Computed values

compound & symmetry & case & expt. & functional & remark & result \\
\hline
orthorhombic Mo₂NbTi & Imm2, No. 44 & cell parameters taken from NbWMo₂ & - & DFT (PBEsol) & - & mean density of states in a window of roughly ±0.2 eV centred on E_F 0.897 states/eV per atom; average v_F 4.215 10⁵ m/s; direction-averaged Drude plasma frequency 6.074 eV; mean ρ_0 × λ over crystal directions 7.523 10⁻¹⁶ Ω m² \\
trigonal Al₃As₄In₃Sb₂ & P3m1, No. 156 & - & - & rMS-RPBEl & doubtful: the gap is so narrow that the bands may be inverted & hole effective mass (harmonic mean over directions) 0.112 m₀ \\
monoclinic BiS₂Sc & C2/c, No. 15 & -2.4% [010] uniaxial strain & - & DFT (PBEsol) & - & mean atomic volume 24 Å³/atom \\
orthorhombic Ba₂O₃Sr & Immm, No. 71 & - & - & rigid-ion Morse (force field) & - & mean atomic volume 20 Å³/atom \\
tetragonal Rh₆TiV & P4/mmm, No. 123 & - & - & DFT (PBEsol) & - & mean atomic volume 13 Å³/atom \\
hexagonal AuZnZr & P6₃/mmc, No. 194 & - & - & PET-OMat-S (machine-learned potential) & - & min. optical phonon freq. at Γ (imag. as negative) 84.03 cm⁻¹ \\
Sc2O2S & P-3m1 & - & - & AM05 & - & average electron effective mass 0.79 m₀ \\
ZrCoBi & F-43m & - & - & vdW-DF2 & - & calculated bandgap energy 0.9 eV \\
BaInAu2Zn & I-4m2 & - & - & DFT (r2SCAN) & - & mean density of states in a window of roughly ±0.2 eV centred on E_F 0.513 states/eV per atom; direction-averaged Drude plasma frequency 5.117 eV; unscreened plasma energy in the basal plane 5.602 eV; Drude plasma energy ħω_p along the c axis 3.974 eV; mean ρ_0 × λ over crystal directions 14.63 10⁻¹⁶ Ω m²; (ρλ)_ab 12.19 10⁻¹⁶ Ω m² \\
tetragonal Ba₁₀CaLa & I4/mmm, No. 139 & biaxial ε_∥ = -1%, (100) plane & - & hybrid DFT (HSE06) & - & mean density of states in a window of roughly ±0.4 eV centred on E_F 1.259 states/eV per atom; elastic strain energy 0.820 meV atom⁻¹; mean in-plane stress σ_∥ (positive = tensile) -0.194 GPa \\
monoclinic O₈Si₃Ti & C2/m, No. 12 & - & - & PET-OMAD-S (machine-learned potential) & - & G_VRH 172.9 GPa; modulus of elasticity (Hill average) 426.8 GPa; ν_VRH 0.234; polycrystalline P-wave velocity 10.81 km/s; v_t (polycrystal) 6.372 km/s; Debye characteristic temperature from elastic data 1032 K \\
orthorhombic O₄RhScZn & Imma, No. 74 & - & - & DFT (r2SCAN) & - & lattice parameter a 6.128 Å; length of lattice vector b 6.156 Å; lattice parameter c 8.406 Å; crystal density 5.808 g/cm^3; mean nearest-neighbour distance 2.002 Å; minimum distance from Rh to its nearest neighbors 2.070 Å \\
NaAlSiO4 & I-4 & - & - & DFT (PBEsol) & without LO-TO splitting & ω_max(Γ) 962 cm⁻¹ \\
monoclinic Ag₃Al₂GaO₆ & C2/m, No. 12 & - & - & DFT (r2SCAN) & - & crystal density 6.639 g/cm^3; mean nearest-neighbour distance 1.973 Å; lattice parameter a 5.049 Å; length of lattice vector b 8.745 Å; lattice parameter c 6.382 Å; angle between the a and c axes of the conventional cell 105.3 deg \\
cadmium silicon phosphide chalcopyrite & - & +2% (100) biaxial strain, out-of-plane dimension fixed & - & DFT (r2SCAN) & without LO-TO splitting & ω_max(Γ) 452 cm⁻¹ \\
tetragonal FeOPdTe & P4/nmm, No. 129 & -0.5% [110] uniaxial strain & - & PBEsol+DMFT & - & largest local d moment surviving at long times in the paramagnet 3.105 Bohr magnetons; max. instantaneous d moment 3.249 Bohr magnetons \\
hexagonal RuZn₃ & P6₃/mmc, No. 194 & - & - & HSE03 & - & calculated bandgap energy 0.0 eV \\
orthorhombic GeSiSrZn₂ & Fmm2, No. 42 & - & - & AM05 & - & mean density of states in a window of roughly ±0.4 eV centred on E_F 0.227 states/eV per atom \\
monteponite (cadmium oxide) & - & -2.4% [001] uniaxial strain & unstrained CdO (Fm-3m): density = 8.15 g/cm³ (293 K, crystalline) & DFT (r2SCAN) & - & crystal density 8.239 g/cm^3; mean nearest-neighbour distance 2.296 Å; minimum distance from Cd to its nearest neighbors 2.296 Å; largest Cd–ligand distance in the first coordination shell 2.374 Å; mean lateral strain ε_lat 0.883 % \\
Zn2GeSiN4 & Pm & - & - & DFT (r2SCAN) & - & average electron effective mass 0.23 m₀ \\
CrB-type NbB & Cmcm & - & - & MS-B86bl & - & mean density of states in a window of roughly ±0.2 eV centred on E_F 0.234 states/eV per atom; average v_F 6.003 10⁵ m/s \\
wurtzite zinc sulfide & P6₃mc, No. 186 & sheared by +2.25% between the [0001] and [11̄00] axes & unstrained ZnS (2H, P63mc): band gap = 3.91 eV (2 K, gap at Gamma) & GLLB-SC & - & calculated smallest direct gap 3.693 eV \\
tetragonal Al₂AsGaP₂ & I4̄m2, No. 119 & - & - & DFT (PBEsol) & doubtful & average electron effective mass 0.33 m₀ \\
tetragonal Br₂F₄GeRb₂ & I4/mmm, No. 139 & - & - & r²SCAN+SOC & - & formation energy -2.4 eV/atom \\